Compound & Space group & Theory & Remark & Enthalpy of formation [eV/atom] \\
\hline
Ba6 Bi1 Na2 O12 Sb1 & R-3 & GGA-PBE & doubtful: it includes the strain energy of another functional's geometry & -2.19 \\
molybdenum aluminum selenide Mo$_4$AlSe$_8$ & R3m & GGA-PBE & - & -0.63 \\